AgCuS (Cmcm), under uniaxial strain of +1.2% in the [100] direction
functional: GGA-PBEsol
strain energy Es: 0.516 meV atom⁻¹
stress along the uniaxial loading direction (positive for tension): 0.838 GPa

Cu4Mn4PAs3 (Amm2), +2% biaxial strain in (001), no Poisson relaxation
functional: MACE-MPA-0 (machine-learned potential)
remark: not the ground state
strain energy Es: 3.907 meV atom⁻¹
average in-plane stress (σxx + σyy)/2 (tensile > 0): 2.154 GPa